Mo-doped ZnO (P63mc, 2.08% of Zn sites substituted, 8.8×10²⁰ cm⁻³), neutral dopants in a periodic supercell, undoped r2SCAN lattice parameters, without SOC by DFT-r2SCAN (remark: not checked against measurements) => mean energy of the second-lowest majority-spin Mo d level in the conduction band (above the valence band edge) 3.36 eV, bottom of the second-lowest majority-spin Mo d level in the conduction band (above the valence band edge) 3.18 eV, top of the second-lowest majority-spin Mo d level in the conduction band (above the valence band edge) 3.70 eV, filling of the second-lowest majority-spin Mo d level in the conduction band 0.0 %, share on Mo of the second-lowest majority-spin Mo d level in the conduction band 51 %
CH₃NCCH₂ adsorbed on the Al/Ni termination of NiAl(110) by optB88-vdW//rev-vdW-DF2 (remark: the same calculation in rev-vdW-DF2 missed its lab check) => adsorption energy E_ads (negative = bound) -1.91 eV, E_form (ref. CH₄(g), NH₃(g), H₂(g)) 3.12 eV
bare Co(0001), reaction Mo(MeCp)(CO)2(NO) → C8H6MoNO3* + H* (by C-H scission; Mo(MeCp)(CO)2(NO) = dicarbonyl(methylcyclopentadienyl)(nitrosyl)molybdenum), 0.84 nm² cell by r2SCAN+rVV10 (remark: other bonds change too) => Bader net atomic charge of the reacting Co at the saddle point 0.14 e, Bader net atomic charge of the reacting C at the saddle point -0.32 e, Bader net atomic charge of the reacting H at the saddle point -0.09 e
the gas-phase ion-pair formation e⁻ + GeH(NMe2) → Ge(NMe2)⁺ + H⁻ + e⁻ by ωB97M-V//ωB97X-D3(BJ) (remark: not checked against measurements) => thermodynamic threshold (T = 0 K) 8.58 eV
ZrAl [Cmcm], interstitial Zr by PBEsol + transition-state theory with r2SCAN vibrations (remark: the same calculation in r2SCAN missed its lab check on diffusion in compounds; its lowest form is Zr on Al's site plus Al interstitial) => log10(D_defect,b / cm² s⁻¹) at 300 °C -11.5
monoclinic ZrO₂ [P2₁/c, No. 14], gallium at the zirconium position, defect charge -1, conc. 1E20 cm-3, w/o free-carrier scattering, directional avg. by PBEsol (partly with r2SCAN force constants) + T-matrix and Boltzmann transport (remark: the same calculation in r2SCAN missed its lab check on dopants that give free carriers; the defect's scattering is probably a little low; the host's anharmonic force constants fit less well than usual) => k_L (T = 300 K, boundary scattering length 20 nm) 4.64 W/(m·K), k_L (T = 300 K, boundary scattering length 100 nm) 6.59 W/(m·K), k_L (T = 300 K, boundary scattering length 1000 nm) 8.54 W/(m·K)
diamond-cubic Ge [Fd-3m], vacancy of Ge, net spin 1 μB at charge -3 and 0 μB at charge -4 by DD-r2SCAN (remark: one charge would lose its carrier to a band; such values missed their lab check) => reorganization energy in charge state -3, from the optimized geometry of charge state -4 0.05 eV, HR factor, q = -3, starting at the q = -4 geometry 4.9, ħω_eff, charge state q = -3, along the -3/-4 configuration coordinate 11 meV, reorganization energy in charge state -4, from the optimized geometry of charge state -3 0.07 eV, HR factor, q = -4, starting at the q = -3 geometry 5.7, ħω_eff, charge state q = -4, along the -3/-4 configuration coordinate 11 meV
AlN(0001) fully covered by NH₂ and NH₃ in a 3:1 ratio, one per top Al site, reaction N-H* + MoOCl4 → N-MoCl4(OH)*, in-plane cell area 1.00 nm², pressure of the gas 10 Pa by transition-state theory on HSE06-D3(BJ)//r2SCAN+rVV10 (remark: r2SCAN+rVV10 missed its lab check on sticking probabilities; an electron probably moves on adsorption; its electronic state is in doubt; other bonds change too; the adsorbed molecule is an ion; the polar slab has an unscreened field; the product can fall back, so it assumes a further step that takes 1 s; with estimated vibrations) => lg(r_net / s⁻¹) per site, competing pathways excluded, T = 150 °C -2.3, lg(r_net / s⁻¹) per site, competing pathways excluded, T = 250 °C -4.3, lg(r_net / s⁻¹) per site, competing pathways excluded, T = 350 °C -5.9, lg(r_net / s⁻¹) per site, competing pathways excluded, T = 450 °C -7.0
amorphous Si₃N₄ surface with 4.3 NH₂ nm⁻² and 4.3 NH nm⁻², reaction [C4H10N]H* + HfCp(NMe2)3 → [C4H10N]Hf(C5H5)(NMe2)2* + HNMe2 (HfCp(NMe2)3 = (cyclopentadienyl)tris(dimethylamido)hafnium) at a full inhibitor layer of butylamine (bound by BuNH2 → C4H11N*; 1.7 per nm²), simulation cell cross-section 1.16 nm² by optB88-vdW//r2SCAN+rVV10 (remark: not checked against measurements; a product has no bond to the surface, and might desorb; its edge-sharing tetrahedra may be unusually reactive; one patch of a glass that a learned potential made; other bonds change too; the slab has a lower form) => energy of the adsorbed products relative to the separated reactants -0.94 eV, net reaction energy with reactants and products at infinite separation -0.48 eV
SiH₃SiH₂* → SiH₃* + SiH₂* step on the Si-terminated ZrSi₂(021) slab (bulk axes ordered c < a < b) by harmonic transition-state theory on optB88-vdW//rev-vdW-DF2 (remark: the same calculation in rev-vdW-DF2 missed its lab check on barriers) => log10(k_f/s⁻¹) at 200 °C 7.3, log10(k_f/s⁻¹) at 300 °C 8.3, log10(k_f/s⁻¹) at 400 °C 9.0, log10 of the reverse rate constant in s⁻¹ at 300 °C, per site at unit coverages 2.6
amorphous In-Ga-Zn oxide (In:Ga:Zn = 4:1:1), O atom (bonded to 3 In; 3.74 Å from the defect) at interstitial H (charge -1; as a hydroxyl; nearest metals Ga at 2.5 Å, In at 2.6 Å, In at 2.7 Å, Ga at 2.8 Å and In at 3.1 Å) by HSE06 on r2SCAN geometries (remark: such values missed their lab check; a learned potential made the glass; metals trap two of the electrons, and in HSE06 such forms are almost never as stable as charge +1; includes a lasting rearrangement of the glass) => ¹⁷O quadrupole coupling constant (C_Q) 6.53 MHz
orthorhombic CuS [Cmcm, No. 63], crystal structure from r²SCAN, cell edges a, b, c in order of increasing length by r2SCAN + Boltzmann transport with a constant mean free path (remark: this method missed its lab check; so anisotropic that a polycrystal's value can lie far from the mean) => initial slope dρ_H/dB of the ordinary Hall resistivity for B ∥ a at 295 K (negative if electron-like) 3.53 ×10⁻¹⁰ m³/C, ordinary R_H at 295 K (H ∥ b, low-field limit, negative if electron-like) 4.18 ×10⁻¹⁰ m³/C, low-field ordinary Hall coefficient R_H at 295 K for B ∥ c 6.53 ×10⁻¹⁰ m³/C, directionally averaged low-field Hall coefficient R_0 at T = 295 K 4.75 ×10⁻¹⁰ m³/C